First-principles data

transition-state theory on optB88-vdW//r2SCAN+rVV10 predicts that (ethylcyclopentadienyl)(pyrrolyl)ruthenium adsorbed on a full inhibitor layer of acetic acid (bound by AcOH + OH* → C2H3O2* + H2O; 0.7 per nm²) on methylated amorphous SiO2 (a model of SiOCH), with 2.8 Si-CH3 and 1.4 OH per nm² (1.45 nm² cell, gas at 10 Pa) (remark: not checked against measurements; one patch of a glass that a learned potential made; the slab may have a lower form; with estimated vibrations) has a log10 of the equilibrium fractional coverage by the intact molecule, ignoring reactions (250 °C) of -6.6.